Simulation summary

Within r2SCAN+rVV10, the reaction O-H* + GeCl4 → O-GeCl3* + HCl on a-SiO2 (4.1 OH/nm²) (lateral cell area: 1.45 nm²) (remark: this method missed its lab check on barriers; a higher saddle may lie on the way; one patch of a glass that a learned potential made; the adsorbed and transition states count from slightly different forms of the surface; the slab has a lower form) is found to have an activation energy from the adsorbed state of 0.99 eV.